Computed values

Compound  Symmetry  System  Method  Mean relative phonon linewidth at 300 K (BTE, r2SCAN) [%]  Coherence fraction κC/(κP + κC) at 300 K from r2SCAN BTE calculations [%]
K2NiF4-type Sr2MnO4  -  temperature: 300  Boltzmann equation in r2SCAN  1.85  2.43
SrCuP  P63/mmc  temperature: 300  Boltzmann equation in r2SCAN  1.70  1.35